{"compound": "hexagonal cobalt", "space_group": "#194", "system": "surface step with line direction [-12-10] on the (10-10) plane, unreconstructed, terrace ending in a close pair of planes, one layer high, from the vicinal (20-21) surface with terraces 7.9 Å wide, second lowest-energy edge termination in PBEsol, whose least coordinated atom is Co with 6 neighbours", "method": "LDA on rescaled PBEsol geometries", "remark": "the same calculation in r2SCAN+rVV10 missed its lab check", "step formation energy per period [meV]": 738, "step formation energy per length [meV/Å]": 303.7}